Calculated properties

trigonal AgBr6NpTl (P-31c) by r²SCAN+U -> formation enthalpy -1.23 eV per atom
tetragonal GaNSc2Ti (P4/mmm) by r2SCAN -> formation enthalpy -1.19 eV per atom
RbAgS4 (P212121) by r²SCAN+rVV10 -> formation enthalpy -0.46 eV per atom
monoclinic AgS4 (C2/m) by r²SCAN+rVV10 -> formation enthalpy 0.05 eV per atom
monoclinic zinc hydrogen sulfate (P21/c) by r2SCAN -> formation enthalpy -1.38 eV per atom
cubic Fe2K9O7 (P213) by r²SCAN+U -> formation enthalpy -1.51 eV per atom
tetragonal CaNPSr2 (P4/mmm) by r2SCAN -> formation enthalpy -1.05 eV per atom
monoclinic Au4Ca3In7 (C2/m) by r2SCAN -> formation enthalpy -0.58 eV per atom
trigonal BaO6PuTb (P-31c) by r2SCAN -> formation enthalpy -3.03 eV per atom
Cr3Al (Immm) by r2SCAN -> formation enthalpy -0.14 eV per atom
CuNiRhO4 (Imma) by r²SCAN+U -> formation enthalpy -0.99 eV per atom
monoclinic O6RuSrTi (P2) by r2SCAN -> formation enthalpy -2.28 eV per atom